Relaxed structures from a DFT study of interstitial H in amorphous In-La oxide (In:La = 5:1)

They can include metastable forms and reference structures, such as a clean host or a free molecule. Learned potentials proposed many of the starting structures, and made any amorphous part.

A periodic cell (In50La10O90), relaxed in r2SCAN:
150
Lattice="12.7897 0 0 0 12.7897 0 0 0 12.7897" pbc="T T T"
In 0.808 1.386 0.083
O 9.843 5.446 0.305
O 3.229 5.475 0.41
O 2.706 2.413 0.531
O 1.66 12.149 0.489
In 6.059 0.944 0.637
La 3.455 7.748 0.626
O 7.489 9.249 0.828
La 7.506 6.775 0.855
O 10.738 8.659 1.01
O 4.598 9.98 1.061
In 3.654 11.796 1.178
In 9.345 10.203 1.274
In 9.026 3.605 1.351
O 0.221 7.085 1.424
O 9.077 12.404 1.507
O 7.28 2.256 1.612
O 11.835 11.26 1.649
In 10.883 6.636 1.681
In 12.637 9.217 1.83
In 10.959 0.473 1.952
O 5.001 4.321 1.983
O 0.157 1.258 2.128
O 1.299 4.139 2.216
O 5.558 7.367 2.214
In 3.221 3.298 2.412
O 10.404 2.565 2.492
O 7.818 4.838 2.477
In 0.994 11.963 2.522
O 6.052 12.41 2.499
O 1.726 9.909 2.599
O 9.178 7.113 2.809
In 12.382 3.154 2.897
O 2.993 12.703 2.93
O 11.699 5.199 3.019
O 2.785 7.196 2.972
In 1.032 6.035 3.082
La 6.342 9.423 3.075
In 6.489 3.283 3.238
O 8.666 10.336 3.244
In 8.109 12.578 3.426
In 4.648 6.028 3.549
O 4.603 2.231 3.77
O 11.701 9.286 3.93
In 4.693 0.113 4.045
O 10.2 0.362 3.969
In 2.906 9.006 4.14
In 9.517 8.623 4.222
O 7.674 1.779 4.336
O 3.176 4.599 4.377
In 8.074 5.9 4.373
O 4.547 10.312 4.356
O 0.302 12.29 4.419
O 7.345 7.929 4.61
In 9.774 2.33 4.701
O 6.102 4.907 4.704
O 11.959 3.035 4.994
O 9.327 4.351 5.049
In 11.287 5.201 5.138
O 0.45 6.252 5.093
O 4.334 7.344 5.269
La 11.107 11.447 5.329
O 10.627 7.157 5.412
O 8.023 12.001 5.451
In 1.575 0.432 5.633
In 4.356 3.327 5.681
In 12.466 8.338 5.692
O 1.761 8.656 5.825
O 5.311 0.002 5.99
O 9.723 9.545 6.081
O 2.846 11.676 6.243
In 7.233 1.018 6.347
O 2.944 1.815 6.314
La 2.475 6.272 6.307
In 4.845 10.744 6.417
O 8.27 6.389 6.616
O 9.287 2.02 6.807
O 6.008 2.679 6.83
La 6.138 7.201 6.815
O 12.645 10.34 6.921
O 0.195 0.968 7.093
In 12.454 2.953 7.204
O 11.199 4.607 7.204
O 6.542 9.671 7.191
In 8.377 10.792 7.187
O 4.005 4.595 7.433
In 9.787 7.707 7.359
In 1.856 10.223 7.514
O 10.439 11.757 7.643
O 11.995 7.854 7.744
In 3.722 0.46 7.778
La 8.817 4.361 7.817
O 3.78 9.401 7.77
O 0.927 4.438 8.007
O 7.814 12.662 8.114
In 9.818 0.767 8.395
In 12.227 5.933 8.581
O 2.216 6.636 8.608
O 9.29 9.405 8.634
O 5.067 11.816 8.572
In 5.534 3.636 8.703
O 6.853 5.369 8.689
In 11.495 10.132 8.687
O 2.121 12.15 8.755
O 10.047 6.28 8.902
O 11.633 1.98 9.12
In 5.505 9.823 9.13
In 0.401 0.52 9.186
In 2.741 4.7 9.189
O 5.27 7.698 9.155
O 4.337 1.794 9.332
O 7.229 2.578 9.381
O 1.433 9.37 9.534
In 3.184 8.074 9.721
La 6.45 0.355 9.942
O 12.386 11.594 10.079
O 9.609 4.021 10.336
O 9.366 0.953 10.36
O 4.667 4.865 10.356
In 6.301 6.408 10.446
O 11.212 9.117 10.546
O 7.045 10.144 10.533
In 9.012 9.252 10.695
O 2.226 3.632 10.823
O 12.229 6.177 10.762
O 4.127 9.755 10.881
O 1.577 0.858 10.956
In 10.038 5.98 10.987
In 0.254 8.2 10.991
La 2.193 11.211 10.987
In 10.875 2.429 11.106
In 7.762 3.276 11.209
O 8.386 7.32 11.226
In 3.459 1.908 11.313
O 2.11 7.313 11.461
O 5.537 2.502 11.966
O 9.668 10.819 12.028
O 6.933 4.987 12.08
In 11.779 11.096 12.068
O 7.112 12.607 12.088
In 9.126 0.123 12.233
O 5.557 7.491 12.167
In 5.925 9.646 12.222
O 4.351 0.04 12.3
O 12.41 3.084 12.358
La 1.138 4.917 12.363
O 11.367 0.434 12.506
O 9.168 2.377 12.492
O 0.544 9.72 12.452
In 4.891 4.441 12.558
